Simulation summary

Task: estimate the DFT-r2SCAN result for TaGa (Cmcm).
Answer: mean atomic volume 16.2 Å³/atom

Q: What does rigid-ion Morse (force field) give for MgZrTiO5 (Cmc21) (at 2 GPa)?
A: The mean atomic volume is 12.6 Å³/atom.

Task: estimate the DFT-r2SCAN result for Pt6InAl (P4/mmm).
Answer: mean atomic volume 15.5 Å³/atom

Q: What does SevenNet-0 (machine-learned potential) give for K3RbZnAs2 (R3m)?
A: The mean atomic volume is 38.8 Å³/atom.

Task: estimate the DFT-r2SCAN result for CaAu3Si (I4mm).
Answer: mean atomic volume 20.2 Å³/atom

Task: estimate the PET-OMAD-S (machine-learned potential) result for SnGe2SiO8 (Cmmm).
Answer: mean atomic volume 9.7 Å³/atom

Task: estimate the HISS result for Sr6Ir3Zn2Cd (Cm).
Answer: mean atomic volume 34.3 Å³/atom

Q: What does DFT-r2SCAN give for CdCuTeF (P4/nmm)?
A: The mean atomic volume is 18.2 Å³/atom.

Q: What does MACE-MPA-0 (machine-learned potential) give for HfRh2Zn (Fm-3m)?
A: The mean atomic volume is 15.4 Å³/atom.

Q: What does DFT-PBEsol give for FrAu2CuSe2 (C2/m) (-2% uniaxial strain along [010])?
A: The mean atomic volume is 30.7 Å³/atom.

Task: estimate the DFT-PBEsol result for SrCuSi (P4/nmm).
Answer: mean atomic volume 21.0 Å³/atom

Task: estimate the DFT (LDA) result for Ta3W5 (Im-3m).
Answer: mean atomic volume 15.9 Å³/atom

Task: estimate the vdW-DF3-opt1 result for Ca2MgAl3 (R-3m).
Answer: mean atomic volume 22.2 Å³/atom

Q: What does DFT-r2SCAN give for Mg2CdZnO4 (P-4m2)?
A: The mean atomic volume is 12.8 Å³/atom.

Q: What does DFT (LDA) give for CaSnS2 (P4/mmm) (remark: doubtful: the k-mesh, or the interpolation on it, may be too coarse)?
A: The mean atomic volume is 22.7 Å³/atom.

Task: estimate the rVV10 result for Sc4Se3SCl4 (Fmm2) (-1% biaxial strain in the (001) plane).
Answer: mean atomic volume 24.2 Å³/atom